Calculated properties

Q: What does HSE06 give for Ag$_4$Nb (I4/m, #87)?
A: The density of electronic states g(E) within roughly 0.2 eV on either side of the Fermi level is 0.701 states/eV per atom.

Task: estimate the GGA-PBEsol result for CoTa$_8$ (I4/mmm, #139) (biaxial ε$_∥$ = -3%, (001) plane).
Answer: density of electronic states g(E) within roughly 0.2 eV on either side of the Fermi level 0.801 states/eV per atom, E$_{strain}$ 29.65 meV per atom and half-trace of the in-plane stress tensor (compression negative) -9.792 GPa

Task: estimate the r2SCAN+rVV10 result for CrP$_2$Se$_6$ (R3, #146).
Answer: density of electronic states g(E) within roughly 0.2 eV on either side of the Fermi level 0.476 states/eV per atom and maximum local spin moment 2.942 μ_B

Q: What does r²SCAN give for MoFe$_3$Nb$_2$ (R-3m, #166)?
A: The density of electronic states g(E) within roughly 0.2 eV on either side of the Fermi level is 1.254 states/eV per atom.

Q: What does r²SCAN give for NaHg (R-3m)?
A: The density of electronic states g(E) within roughly 0.2 eV on either side of the Fermi level is 0.419 states/eV per atom, the average Fermi velocity is 9.494 10⁵ m/s and the energy difference ΔE with respect to the Cmcm phase is 98.37 meV per atom.

Task: estimate the r²SCAN result for ZnIr$_3$La$_4$ (Pmm2, #25) (+3% strain applied along the [100] axis).
Answer: density of electronic states g(E) within roughly 0.2 eV on either side of the Fermi level 0.643 states/eV per atom, E$_{strain}$ 4.094 meV per atom and tension-positive uniaxial stress 1.780 GPa

Q: What does r²SCAN give for MoV$_7$ (I4/mmm, #139)?
A: The density of electronic states g(E) within roughly 0.2 eV on either side of the Fermi level is 1.502 states/eV per atom.

Q: What does GGA-PBEsol give for MoMgF$_6$ (R-3, #148)?
A: The density of electronic states g(E) within roughly 0.2 eV on either side of the Fermi level is 0.873 states/eV per atom, the spin polarization near the Fermi level is 100 % and the maximum local spin moment is 1.241 μ_B.

Q: What does HSE06 give for Co$_2$Ta (Fd-3m, #227) (-3% strain applied along the [111] axis)?
A: The density of electronic states g(E) within roughly 0.2 eV on either side of the Fermi level is 0.442 states/eV per atom, the spin polarization near the Fermi level is 34.70 % and the maximum local spin moment is 2.131 μ_B.

Q: What does r²SCAN give for GaNi$_6$Ca$_2$C (R-3m, #166)?
A: The density of electronic states g(E) within roughly 0.2 eV on either side of the Fermi level is 0.314 states/eV per atom.

Q: What does r2SCAN+rVV10 give for Mo$_5$Ti$_3$ (Im-3m, #229) (fixed V$_3$Mo$_5$ cell)?
A: The density of electronic states g(E) within roughly 0.2 eV on either side of the Fermi level is 1.158 states/eV per atom.

Q: What does rev-vdW-DF2 give for In$_4$Ag (R-3m, #166)?
A: The density of electronic states g(E) within roughly 0.2 eV on either side of the Fermi level is 0.457 states/eV per atom.

Q: What does GGA-PBEsol give for Ta$_5$Nb$_2$ (R-3m, #166) (fixed Nb$_2$W$_5$ cell)?
A: The density of electronic states g(E) within roughly 0.2 eV on either side of the Fermi level is 1.242 states/eV per atom.

Task: estimate the GGA-PBEsol result for WIn2OF5 (I4mm) (at 12 GPa).
Answer: density of electronic states g(E) within roughly 0.2 eV on either side of the Fermi level 0.565 states/eV per atom

Q: What does GGA-PBEsol give for RuLa$_3$Mg (Pm-3m, #221) (fixed MgLa$_3$Fe cell)?
A: The density of electronic states g(E) within roughly 0.2 eV on either side of the Fermi level is 0.990 states/eV per atom.

Task: estimate the vdW-DF-C09 result for Zr$_5$Te$_4$ (I4/m, #87) (biaxial ε$_∥$ = +0.8%, (001) plane).
Answer: density of electronic states g(E) within roughly 0.2 eV on either side of the Fermi level 0.648 states/eV per atom

Task: estimate the r²SCAN result for Al$_2$Cr$_3$B$_2$ (Cmmm, #65) (biaxial ε$_∥$ = -1%, (001) plane) (remark: not the ground state).
Answer: density of electronic states g(E) within roughly 0.2 eV on either side of the Fermi level 0.343 states/eV per atom, spin polarization near the Fermi level -65.65 %, maximum local spin moment 2.579 μ_B, E$_{strain}$ 2.873 meV per atom and half-trace of the in-plane stress tensor (compression negative) -4.285 GPa

Q: What does LDA+SOC give for AlMn$_3$Ta$_2$ (P4/mmm, #123) (biaxial ε$_∥$ = -1.2%, (110) plane)?
A: The density of electronic states g(E) within roughly 0.2 eV on either side of the Fermi level is 1.053 states/eV per atom, the maximum local spin moment is 0.677 μ_B and the largest orbital moment magnitude on any atom is 0.041 μ_B.

Task: estimate the GGA-PBEsol result for GaRh$_8$ (I4/mmm, #139).
Answer: density of electronic states g(E) within roughly 0.2 eV on either side of the Fermi level 1.509 states/eV per atom

Task: estimate the LDA (VWN) result for PtRhV$_4$ (F-43m, #216) (biaxial ε$_∥$ = +3.6%, (001) plane).
Answer: density of electronic states g(E) within roughly 0.2 eV on either side of the Fermi level 0.966 states/eV per atom

Task: estimate the LAK result for WNbS$_4$ (Cm, #8).
Answer: density of electronic states g(E) within roughly 0.2 eV on either side of the Fermi level 0.386 states/eV per atom

Q: What does HSE06 give for ZnCuIrMg (Pmmm, #47)?
A: The density of electronic states g(E) within roughly 0.2 eV on either side of the Fermi level is 0.209 states/eV per atom and the average Fermi velocity is 8.955 10⁵ m/s.

Task: estimate the rSCAN result for ordered SrZn$_2$Ge$_{0.5}$Si$_{1.5}$ (P-4m2, #115) (biaxial ε$_∥$ = +1%, (001) plane).
Answer: density of electronic states g(E) within roughly 0.2 eV on either side of the Fermi level 0.201 states/eV per atom

Q: What does HSE06 give for Mn$_3$CrV$_2$ (R-3m, #166) (fixed Mo$_2$CrMn$_3$ cell)?
A: The density of electronic states g(E) within roughly 0.2 eV on either side of the Fermi level is 0.713 states/eV per atom.